Computed values

We ran DFT (r2SCAN) on W$_2$RuPt (Cmmm, orthorhombic) and found that its calculated bandgap energy is 0.00 eV.